MoO(NH3)Cl2* → MoO(HCl)(NH2)Cl* on the Mo/N-terminated β-Mo2N(001) surface | harmonic transition-state theory on RPBE//rev-vdW-DF2 (remark: only an estimate, as no saddle converged) | base-10 logarithm of the forward reaction rate constant in s⁻¹ at 200 °C: -6.7 | base-10 logarithm of the forward reaction rate constant in s⁻¹ at 300 °C: -3.3 | base-10 logarithm of the forward reaction rate constant in s⁻¹ at 400 °C: -0.9 | log10 kb(300 °C) in s⁻¹, backward reaction: 7.8
amorphous Si3N4 with 4.3 NH2 and 4.3 NH per nm², carrying the product of Ru(dmbd)(CO)3 → Ru(dmbd)(CO)2* + CO, reaction Ru(dmbd)(CO)2* + H2 → RuH(CO)2(dmbd·H)*, 1.16 nm² surface unit cell | r2SCAN+rVV10 (remark: its edge-sharing tetrahedra may be unusually reactive; one patch of a glass that a learned potential made; the slab has a lower form) | bond distance of the new H-C bond in the final state: 1.13 Å | bond distance of the new Ru-H bond in the final state: 1.59 Å